When an isolated neutral N–Fe atom pair (lowest-energy electronic solution found, vs. two non-interacting atoms) is calculated with scalar-relativistic MP2 (remark: not checked against measurements), the interaction potential at an internuclear distance of 0.4 Å is 746.4 eV, the interaction potential at an internuclear distance of 0.45 Å is 537.8 eV, the interaction potential at an internuclear distance of 0.5 Å is 385.6 eV, the interaction potential at an internuclear distance of 0.6 Å is 193.8 eV, the interaction potential at an internuclear distance of 0.7 Å is 99.20 eV and the interaction potential at an internuclear distance of 0.8 Å is 51.71 eV.
We ran RPBE//rev-vdW-DF2 on the reaction Si(CH3)2(OC(CH3)(CHC(CH3)(O)))* → Si(CH3)(OC(CH3)(CHC(CH3)(O)))* + CH3* on Ir(111) and found that its forward activation barrier from the adsorbed reactant is 0.49 eV.
When SiH2F adsorbed on Si-terminated PtSi(011) (axes b < a < c) is calculated with optB88-vdW//rev-vdW-DF2 (remark: the same calculation in rev-vdW-DF2 missed its lab check), the ΔE<sub>f</sub> (vs. HF(g), SiH<sub>4</sub>(g), H<sub>2</sub>(g)) is -2.05 eV.
We ran ωB97M-V//ωB97X-D3(BJ) on the gas-phase reaction CoCp2 + Si(OH)(NH2)3 → Co(OSi(NH2)3)Cp + CpH (second reactant: a molecular model of a silanol on nitride; surface modeled: silicon nitride) (remark: another of the model's groups binds in the highest saddle, which may lie too low) and found that its Eckart tunneling factor at the highest transition state (100 °C, quartet path) is 0.84, its Eckart tunneling factor at the highest transition state (200 °C, quartet path) is 0.84, its Eckart tunneling factor at the highest transition state (300 °C, quartet path) is 0.85 and its Eckart tunneling factor at the highest transition state (400 °C, quartet path) is 0.86.
We ran transition-state theory on optB88-vdW//r2SCAN+rVV10 on MoCl5 adsorbed on a full inhibitor layer of acetic acid (bound by AcOH → C2H3O* + O* + ½ H2; 3.9 per nm²), less one molecule per cell, on bare Mo(110) (1.54 nm² cell, gas at 10 Pa) (remark: not checked against measurements; with estimated vibrations) and found that its log10 θ<sub>eq</sub> of the intact molecule at 400 °C, neglecting reactions is 0.0.
When an O atom (of a hydroxyl; neighbours Ga at 1.88 Å (which has 4 O), Ga at 2.08 Å (5 O); H at 0.977 Å; 0.98 Å from the defect) at interstitial H (charge +1; as a hydroxyl; nearest metals Ga at 2.4 Å, Ga at 2.5 Å, Ga at 2.5 Å, Ga at 2.7 Å and Ga at 2.8 Å) in Ga<sub>2</sub>O<sub>3</sub> in the amorphous phase is calculated with r2SCAN with a full core hole (remark: such values missed their lab check; a learned potential made the glass), the O K-edge onset energy relative to that of the same atom in the defect-free cell is 1.30 eV and the centre-of-gravity shift of the O K-edge absorption spectrum with respect to the same atom in the defect-free cell is 1.19 eV.
When RuCl(CO)* → RuCl* + CO* on Al-terminated RuAl(100) is calculated with RPBE//rev-vdW-DF2, the forward activation barrier from the adsorbed reactant is 1.66 eV.
When interstitial helium at a (0001) stacking fault, (4,1) in Zhdanov notation, in CSi (space group P6<sub>3</sub>mc, #186) (charge state 0 in 4H, measured from its energetically preferred site in the bulk crystal, Zhdanov numbers listed towards the Si-terminated face) is calculated with r2SCAN (VASP) (remark: not checked against measurements), the relative energy of the site coordinated by 4 Si, 9.1 Å from the fault centre towards the anion-terminated face is 0.596 eV.
We ran r2SCAN+rVV10//rev-vdW-DF2 on AlH<sub>3</sub>* + NiCl<sub>2</sub>* -> AlH<sub>3</sub>Cl* + NiCl* on Al/Ni-terminated NiAl (110) (remark: the same calculation in rev-vdW-DF2 missed its lab check; the saddle has no imaginary mode on a rigid slab; close to its periodic image, so may depend on the cell's size; the saddle is only one stage's, and another may be higher; DFT didn't follow the whole path) and found that its activation barrier from reactants adsorbed at infinite separation is 0.11 eV.
When polar o-phase ZrO<sub>2</sub> (Pca2_1) doped with La on 6.25% of cation sites, with 1.56% of the O sites vacant for charge compensation and a further 1.56% vacant uncompensated (σ = 0, single SQS configuration, Zr<sub>30</sub>La<sub>2</sub>O<sub>62</sub>) is calculated with r2SCAN+rVV10 (remark: not checked against measurements), the cell parameter a is 5.294 angstrom, the unit-cell parameter b is 5.080 angstrom and the cell length c is 5.123 angstrom.
When the gas-phase ion-pair formation e⁻ + SiMe(NH2)3 → Si(NH2)3⁺ + CH3⁻ + e⁻ is calculated with PBE0-D3(BJ)//ωB97X-D3(BJ) (remark: not checked against measurements), the minimum energy thermochemically required for the reaction at 0 K is 9.35 eV.
We ran optB88-vdW//rev-vdW-DF2 on CH* dissociation to C* and H* on NiSi<sub>2</sub>(111) terminated by Si (remark: the same calculation in rev-vdW-DF2 missed its lab check) and found that its forward activation barrier from the adsorbed reactant is 1.70 eV.
We ran DFT-r2SCAN on Si<sub>2</sub>W (space group I4/mmm, #139) (C11b-type structure, tensile axis [001], uniaxial stress state) (remark: past the first instability in r2SCAN) and found that its separation of the tungsten–silicon neighbours most extended by the load at 10% applied tensile strain is 2.906 angstrom, its separation of the tungsten–silicon neighbours most extended by the load at 12.5% applied tensile strain is 2.988 angstrom, its separation of the tungsten–silicon neighbours most extended by the load at 15% applied tensile strain is 3.077 angstrom, its separation of the tungsten–silicon neighbours most extended by the load at 17.5% applied tensile strain is 3.167 angstrom and its separation of the tungsten–silicon neighbours most extended by the load at 20% applied tensile strain is 3.264 angstrom.
When an isolated pair of neutral S and Tc atoms (lowest electronic state found, classical scattering by the repulsive part of the potential, by centre-of-mass energy) is calculated with scalar-relativistic r2SCAN (remark: not checked against measurements), the momentum-transfer cross section at 100 eV is 3.73 Å², the momentum-transfer cross section at 300 eV is 2.33 Å², the momentum-transfer cross section at 1000 eV is 1.19 Å² and the momentum-transfer cross section at 3000 eV is 0.574 Å².
When the reaction Ru(dmbd)(CO)3 → Ru(dmbd)(CO)2* + CO (Ru(dmbd)(CO)3 = tricarbonyl(2,3-dimethylbutadiene)ruthenium) on β-Si<sub>3</sub>N<sub>4</sub>(0001) with surface group densities of 6.0 nm⁻² (OH) and 6.0 nm⁻² (NH) (surface cell area 1.50 nm², p = 10 Pa) is calculated with transition-state theory on r2SCAN+rVV10 (remark: not checked against measurements; the slab has a lower form; with estimated vibrations), the E<sub>A</sub> (Arrhenius) for volatile product desorption at 250 °C is 0.13 eV, the log10 of the product desorption prefactor in s⁻¹ (250 °C) is 13.2 and the log10 of the desorption rate constant of the gaseous product in s⁻¹ at 250 °C is 12.0.
When the gas-phase dissociative ionization e⁻ + HfI(NMe2)2 → HfI(NMe2) + NMe2⁺ + 2 e⁻ is calculated with PBE0-D3(BJ)//ωB97X-D3(BJ) (remark: not checked against measurements; a ground state's spin is unsure; the ion is taken intact, though it has a lower isomer), the minimum energy thermochemically required for the reaction at 0 K is 12.66 eV.
We ran optB86b-vdW on r2SCAN geometries on vacancy-mediated Si diffusion in NTi<sub>2</sub> (space group P4<sub>2</sub>/mnm, #136) (substitutional on the Ti site, paired with V_Ti) (remark: not checked against measurements) and found that its binding energy of the solute–vacancy pair (positive values mean binding) is 0.48 eV.
When the gas-phase dissociative electron attachment e⁻ + WO2Me2 → WO2Me + CH3⁻ is calculated with CCSD(T)//ωB97X-D3(BJ) (remark: not checked against measurements; some of this molecule's thresholds have a large triples correction), the minimum energy thermochemically required for the reaction at 0 K is 3.45 eV.
When the reaction Al(C2H5)(Cp)* → Al(C2H5)* + (Cp)* on Al/Ir-terminated IrAl(110) is calculated with harmonic transition-state theory on rev-vdW-DF2 (remark: this method missed its lab check on barriers; the barrier may be too low, as DFT didn't follow the whole path), the log10 k<sub>fwd</sub> (s⁻¹) at 200 °C is 0.2, the log10 k<sub>fwd</sub> (s⁻¹) at 300 °C is 2.5, the log10 k<sub>fwd</sub> (s⁻¹) at 400 °C is 4.1 and the common logarithm of the rate constant of the back reaction in s⁻¹ per site, at 300 °C and unit coverages is 2.9.
We ran r2SCAN on r2SCAN+rVV10 geometries on an N atom (in C8H23N4Ti; bonded to 2 C and Ti) of reacted Ti(NMe2)4 (split into C8H23N4Ti (on W) and H (on W)) on bare W(110) (coverage 0.88 per nm²) (remark: other products may be lower) and found that its N Bader charge (ground state) is -1.24 e.
When an In atom (bonded to 5 O; to 6 O without the defect; 2.99 Å from the defect) at an O vacancy (charge +2; the missing O was bonded to 1 In, 1 Ga and 2 Zn; nearest metals Zn at 1.8 Å, Zn at 1.8 Å, Ga at 2.7 Å, In at 3.0 Å and Zn at 3.0 Å) in InGaZnO<sub>4</sub> quenched into the amorphous state at 3 K ps⁻¹ is calculated with DFT-r2SCAN (remark: such values missed their lab check, which had only other elements; a learned potential made the glass; includes a lasting rearrangement of the glass), the ¹¹⁵In quadrupolar coupling constant C_Q is -283 MHz and the η<sub>Q</sub> is 0.53.
When the reaction Ni* + 2 Cl* + 2 HI(g) → Ni vacancy + NiI2(g) + 2 HCl(g) at a top Ni atom (originally bonded to 5 Cl) on NiCl<sub>2</sub>(10-14) (surface area of 1.44 nm² per cell) is calculated with HSE06-D3(BJ)//r2SCAN+rVV10 (remark: r2SCAN+rVV10 missed its lab check on which materials etch), the energy of the overall reaction per atom removed is 2.82 eV.
When NiF<sub>2</sub> adsorbate on Ni-terminated δ-Ni<sub>2</sub>Si(100) (lattice axes b < a < c) is calculated with detailed balance with unit sticking on RPBE//rev-vdW-DF2 (remark: the same calculation in rev-vdW-DF2 missed its lab check on binding energies; a pose with a barely broken bond is lower; some starts fell apart, so it may be short-lived), the log10 of the desorption rate constant in s⁻¹ at 200 °C is -4.1, the log10 of the desorption rate constant in s⁻¹ at 300 °C is -0.5 and the log10 of the desorption rate constant in s⁻¹ at 400 °C is 2.0.
When a Hf substitutional on Al paired with a N substitutional on O in alpha-Al<sub>2</sub>O<sub>3</sub> (space group R-3c, #167) (q = 0, point group C1) is calculated with DFT-r2SCAN (remark: the structure may be metastable in r2SCAN), the average N–Al bond length over 2 bonds to the defect N is 1.852 angstrom and the net spin magnetic moment is 0 μB.